## B diffusion along the Σ = 9 (221)[1-10] symmetric tilt boundary in body-centered cubic Mo
DFT-r2SCAN results
remark: this method missed its lab check
energy of the substitutional B above the most stable state of B there: 0.31 eV
energy of the interstitial B above the most stable state of B there: 0.00 eV